Simulation summary

Crystal & Method & Result \\
\hline
hexagonal 4H-SiC with Al at a doping level of 10^17.5 cm⁻³ (growth conditions: 1500 °C, anion share 1) & our DFT code (r2SCAN) & log10 of the holes per cm³ 17.09; supersaturation -1.48 eV \\
GaAs, doped with 10^19.7 cm⁻³ Be, grown at 900 °C with anion share 0.5 and 10^−1 bar of hydrogen, annealed at 400 °C & VASP (PBEsol with hybrid band edges) & log10 of the holes per cm³ 19.70; log10 of the compensating charge per cm³ 17.05; supersaturation -0.216 eV \\
WS₂ (dopant: Nb, doping density: 10^19.5/cm³, growth: 900 °C at anion share 0.8) & VASP (PBEsol) & log10 of the holes per cm³ 18.99; acceptor level 0.110 eV; supersaturation -0.795 eV \\